r2SCAN+U+rVV10 run on O3-nickel dioxide finished: 3d orbital population per Ni atom (occupied states) = 7.9, Ni 3d-band center vs. VBM (occupied states) = -3.55 eV, 2p orbital population per O atom (occupied states) = 4.7, O 2p-band center vs. VBM (occupied states) = -2.96 eV
r²SCAN run on GaNi3 (space group P63/mmc) finished: 3d orbital population per Ni atom (occupied states) = 8.8, nickel 3d band centre (filled states only, Fermi level at zero) = -1.93 eV, 4s orbital population per Ga atom (occupied states) = 1.3, gallium 4s band centre (filled states only, Fermi level at zero) = -7.52 eV, 4p orbital population per Ga atom (occupied states) = 2.6, gallium 4p band centre (filled states only, Fermi level at zero) = -4.16 eV
r2SCAN+rVV10 run on SrCaY2Te4 (space group P2/m) finished: 4d orbital population per Y atom (occupied states) = 2.2, 5s orbital population per Te atom (occupied states) = 1.7, tellurium 5s band centre (filled states only, Fermi level at zero) = -12.61 eV, 5p orbital population per Te atom (occupied states) = 4.9, tellurium 5p band centre (filled states only, Fermi level at zero) = -4.24 eV
r²SCAN run on SSe3Zn4 (space group R3m) finished: 3d orbital population per Zn atom (occupied states) = 10, Zn 3d-band center vs. VBM (occupied states) = -6.44 eV, 4p orbital population per Se atom (occupied states) = 5.2, Se 4p-band center vs. VBM (occupied states) = -2.50 eV, 3p orbital population per S atom (occupied states) = 5.2, S 3p-band center vs. VBM (occupied states) = -2.96 eV
r²SCAN run on La6Si2Zn (space group Immm) finished: 5d orbital population per La atom (occupied states) = 2.3, lanthanum 5d band centre (filled states only, Fermi level at zero) = -1.27 eV, 4f orbital population per La atom (occupied states) = 0.1, lanthanum 4f band centre (filled states only, Fermi level at zero) = -1.00 eV, 3d orbital population per Zn atom (occupied states) = 9.9, zinc 3d band centre (filled states only, Fermi level at zero) = -6.88 eV
r²SCAN run on Ag2LaMg2Sn2 (space group R-3m) finished: 5s orbital population per Sn atom (occupied states) = 1.5, tin 5s band centre (filled states only, Fermi level at zero) = -7.63 eV, 5p orbital population per Sn atom (occupied states) = 3.5, tin 5p band centre (filled states only, Fermi level at zero) = -2.46 eV
r2SCAN+U+rVV10 run on Cl6NiRhTl (space group P312) finished: 6s orbital population per Tl atom (occupied states) = 2.0, Tl 6s-band center vs. VBM (occupied states) = -3.35 eV, 6p orbital population per Tl atom (occupied states) = 0.7, 3d orbital population per Ni atom (occupied states) = 8.3, Ni 3d-band center vs. VBM (occupied states) = -3.60 eV, 4d orbital population per Rh atom (occupied states) = 7.6
r²SCAN run on Ba2CuGe2Si (space group Fmmm) finished: 5p orbital population per Ba atom (occupied states) = 6.0, barium 5p band centre (filled states only, Fermi level at zero) = -13.65 eV, 3d orbital population per Cu atom (occupied states) = 9.8, copper 3d band centre (filled states only, Fermi level at zero) = -3.07 eV, 4s orbital population per Ge atom (occupied states) = 1.5, germanium 4s band centre (filled states only, Fermi level at zero) = -8.45 eV
r2SCAN+U run on GeLa2NiO6 (space group P21/c) finished: 5d orbital population per La atom (occupied states) = 1.1, La 5d-band center vs. VBM (occupied states) = -2.85 eV, 4f orbital population per La atom (occupied states) = 0.2, La 4f-band center vs. VBM (occupied states) = -1.95 eV, 3d orbital population per Ni atom (occupied states) = 8.2, Ni 3d-band center vs. VBM (occupied states) = -2.66 eV
r²SCAN run on AlHf4Si4 (space group C2/m) finished: 5d orbital population per Hf atom (occupied states) = 3.3, hafnium 5d band centre (filled states only, Fermi level at zero) = -2.89 eV, 3p orbital population per Al atom (occupied states) = 2.2, aluminum 3p band centre (filled states only, Fermi level at zero) = -4.96 eV, 3p orbital population per Si atom (occupied states) = 2.9, silicon 3p band centre (filled states only, Fermi level at zero) = -4.37 eV
r2SCAN+rVV10 run on Rb2ScSe4U (space group P2/m) finished: 4p orbital population per Rb atom (occupied states) = 6.0, rubidium 4p band centre (filled states only, Fermi level at zero) = -12.55 eV, 3d orbital population per Sc atom (occupied states) = 1.6, 6d orbital population per U atom (occupied states) = 2.1, 5f orbital population per U atom (occupied states) = 3.1, uranium 5f band centre (filled states only, Fermi level at zero) = -0.47 eV
r²SCAN run on FeSn4Y2 (space group Amm2) finished: 5p orbital population per Sn atom (occupied states) = 2.8, tin 5p band centre (filled states only, Fermi level at zero) = -2.94 eV
r²SCAN run on AuCu2GeS4 (space group I-42m) finished: 4p orbital population per Ge atom (occupied states) = 2.2, 3p orbital population per S atom (occupied states) = 4.7, sulfur 3p band centre (filled states only, Fermi level at zero) = -4.01 eV
r²SCAN run on HfRu2Sn (space group P4/mmm) finished: 4d orbital population per Ru atom (occupied states) = 7.5, ruthenium 4d band centre (filled states only, Fermi level at zero) = -2.88 eV, 5d orbital population per Hf atom (occupied states) = 2.9, hafnium 5d band centre (filled states only, Fermi level at zero) = -3.45 eV, 5s orbital population per Sn atom (occupied states) = 1.2, tin 5s band centre (filled states only, Fermi level at zero) = -9.25 eV
r²SCAN run on Al2CaZn3 (space group Cmcm) finished: 3d orbital population per Zn atom (occupied states) = 10, zinc 3d band centre (filled states only, Fermi level at zero) = -7.97 eV, 3p orbital population per Al atom (occupied states) = 3.2, aluminum 3p band centre (filled states only, Fermi level at zero) = -3.56 eV
r2SCAN+rVV10 run on Rb3S8TiY3 (space group R-3m) finished: 4p orbital population per Rb atom (occupied states) = 6.0, Rb 4p-band center vs. VBM (occupied states) = -10.26 eV, 4d orbital population per Y atom (occupied states) = 1.8, 3d orbital population per Ti atom (occupied states) = 2.5, 3p orbital population per S atom (occupied states) = 4.9, S 3p-band center vs. VBM (occupied states) = -1.70 eV
r²SCAN run on IrMg4Ni (space group P4/mmm) finished: 3d orbital population per Ni atom (occupied states) = 9.1, nickel 3d band centre (filled states only, Fermi level at zero) = -1.74 eV, 5d orbital population per Ir atom (occupied states) = 8.7, iridium 5d band centre (filled states only, Fermi level at zero) = -2.22 eV
r²SCAN run on Ga11Y3 (space group Immm) finished: 4d orbital population per Y atom (occupied states) = 2.2, yttrium 4d band centre (filled states only, Fermi level at zero) = -2.84 eV, 4s orbital population per Ga atom (occupied states) = 1.0, gallium 4s band centre (filled states only, Fermi level at zero) = -6.91 eV, 4p orbital population per Ga atom (occupied states) = 2.1, gallium 4p band centre (filled states only, Fermi level at zero) = -4.17 eV
r2SCAN+U+rVV10 run on eriochalcite (CuCl2·2H2O) finished: 3d orbital population per Cu atom (occupied states) = 9.2, Cu 3d-band center vs. VBM (occupied states) = -3.32 eV, 2p orbital population per O atom (occupied states) = 5.1, O 2p-band center vs. VBM (occupied states) = -4.60 eV, 1s orbital population per H atom (occupied states) = 0.4, H 1s-band center vs. VBM (occupied states) = -7.31 eV
r²SCAN run on CaPt4Ge12 (space group Im-3) finished: 5d orbital population per Pt atom (occupied states) = 8.9, platinum 5d band centre (filled states only, Fermi level at zero) = -3.88 eV, 4s orbital population per Ge atom (occupied states) = 1.5, germanium 4s band centre (filled states only, Fermi level at zero) = -8.21 eV, 4p orbital population per Ge atom (occupied states) = 2.6, germanium 4p band centre (filled states only, Fermi level at zero) = -3.23 eV
r²SCAN run on Ag2VF7 (space group C2/c) finished: 4d orbital population per Ag atom (occupied states) = 9.8, Ag 4d-band center vs. VBM (occupied states) = -1.53 eV, 3d orbital population per V atom (occupied states) = 2.6, V 3d-band center vs. VBM (occupied states) = -6.41 eV, 2p orbital population per F atom (occupied states) = 5.5, F 2p-band center vs. VBM (occupied states) = -4.74 eV
r²SCAN run on CSb3Ti5 (space group P63/mcm) finished: 3d orbital population per Ti atom (occupied states) = 3.1, titanium 3d band centre (filled states only, Fermi level at zero) = -2.20 eV, 2p orbital population per C atom (occupied states) = 3.3, carbon 2p band centre (filled states only, Fermi level at zero) = -3.83 eV, 5s orbital population per Sb atom (occupied states) = 1.5, antimony 5s band centre (filled states only, Fermi level at zero) = -10.74 eV
r2SCAN+rVV10 run on C17H8F3N5 (space group P-1) finished: 2p orbital population per F atom (occupied states) = 5.1, F 2p-band center vs. VBM (occupied states) = -6.65 eV
r²SCAN run on CaMgAg (space group C2/m) finished: 4d orbital population per Ag atom (occupied states) = 9.9, silver 4d band centre (filled states only, Fermi level at zero) = -5.25 eV